Q: What does r2SCAN meta-GGA give for Ca4CuZn3 in Pmm2?
A: The volume is 25.6 Å³/atom.

Q: What does r2SCAN meta-GGA give for CaIrGe$_{2}$ in Cmcm, No. 63?
A: The colour CIELAB (L*) is 72, the colour CIELAB (a*) is -3, the colour CIELAB (b*) is 3 and the colour CIELAB (C*) is 4.

Q: What does r²SCAN+rVV10 give for CsRbSiSeS$_{2}$ in C2/m, No. 12?
A: The volume is 32.2 Å³/atom.

Task: estimate the r2SCAN meta-GGA result for CoRh$_{2}$ in P-3m1, No. 164.
Answer: field gradient Vzz (Co) -3.00 ×10²¹ V/m², field gradient's asymmetry (Co) 0.00, quadrupole coupling size (Co) 30.4 MHz and highest NQR line (Co) 6.52 MHz

Task: estimate the HSE06 hybrid DFT result for Cs$_{2}$Ag$_{2}$MnCl$_{6}$ in C2/m, No. 12.
Answer: sizes of the largest moments within atomic spheres (Mn) 4.48 μB

Task: estimate the r2SCAN meta-GGA result for Chevrel-phase YMo$_{6}$Se$_{8}$.
Answer: states at the Fermi level 0.50 per eV per atom

Q: What does r2SCAN meta-GGA give for RhSbSe in Pmn2$_{1}$, No. 31?
A: The states at the Fermi level per eV per atom of its element (Rh 4d) is 0.079, the states at the Fermi level per eV per atom of its element (Sb 5s) is 0.013, the states at the Fermi level per eV per atom of its element (Sb 5p) is 0.026 and the states at the Fermi level per eV per atom of its element (Se 4p) is 0.056.

Task: estimate the r2SCAN meta-GGA result for SrEuHf$_{2}$O$_{6}$ in Cmmm, No. 65.
Answer: nearest neighbours (Hf–O) 2.07 Å, nearest neighbours (Eu–O) 2.62 Å and nearest neighbours (Sr–O) 2.62 Å